[r2SCAN] AlP2O5N in Fmm2: ΔEf = -2.32 eV per atom
[HSEsol] YAgSe2 in R-3m: ΔEf = -1.40 eV per atom
[r2SCAN] LiMnCrF6 in #102: ΔEf = -3.07 eV per atom
[r2SCAN] melilite-type Pb2ZnSi2O7: ΔEf = -2.25 eV per atom
[r2SCAN+U] PbO in #129: ΔEf = -1.32 eV per atom [measured: formation enthalpy -219 kJ/mol (litharge, 298 K)]
[r2SCANh] defect chalcopyrite ZnGa2Se4: ΔEf = -0.81 eV per atom
[HSE06+D3] Li4NbS2Cl3 in #160: ΔEf = -1.86 eV per atom
[PBE] CsEuI3 in #62: ΔEf = -1.63 eV per atom